[r2SCAN molecular dynamics] Ru(0001), with a quarter layer of O in hcp hollows (2×2), recoil ejection of Ru from the surface, out-of-plane outward kick to Ru, recoil energy 9.66 eV, surface bonds 10 Ru-Ru and 1 Ru-O, 1.14 Å below the highest atom, 1.01 nm² cell, T 0 K, one MD run: perpendicular kinetic energy E_⊥ of Ru at 127.47 fs = 1.20 eV, perpendicular kinetic energy E_⊥ of Ru at 163.47 fs = 0.85 eV